Calculated properties

- corundum (Al₂O₃), Zr_Al–N_O, q = +1, S = 1/2, approximately C1 symmetry: r²SCAN on HSE06 geometries total aluminum spin population 0.00 electrons, total nitrogen spin population 0.80 electrons, total oxygen spin population 0.18 electrons, total zirconium spin population 0.01 electrons
- AlN, Nᵢ–Y_Al, net charge 0, electron spin 1/2, roughly Cs local symmetry: PBEsol on HSE06 geometries total aluminum spin population 0.07 electrons, total nitrogen spin population 0.89 electrons, total yttrium spin population 0.04 electrons